Computed values

According to AM05, ZrMn2Co2Cu [Imm2, orthorhombic] (remark: not the ground state; doubtful: it includes the strain energy of another functional's geometry) has an enthalpy of mixing ΔH_mix from the F-43m end members ZrCo4Cu and ZrMn4Cu of 1.799 meV per atom.
According to LDA, ZrMn3CoCu [R3m, rhombohedral] (remark: doubtful: it includes the strain energy of another functional's geometry) has an enthalpy of mixing ΔH_mix from the F-43m end members ZrCo4Cu and ZrMn4Cu of -0.776 meV per atom.